DFT results

- amorphous Ta0.9Zr0.1O2.45 on 4H-SiC: r2SCAN with hybrid band edges (remark: a learned potential made the glass; this method failed a lab check: barrier for electrons) ΔE_c (Ta₀.₉Zr₀.₁O₂.₄₅ minus 4H-SiC) 0.190 eV
- orthorhombic Sr₂Si(100) deposited on cubic BeSe(110): r2SCAN+rVV10 with HSE06 band edges barrier height for holes going from Sr₂Si to BeSe 2.58 eV, barrier height for electrons going from BeSe to Sr₂Si 0.0397 eV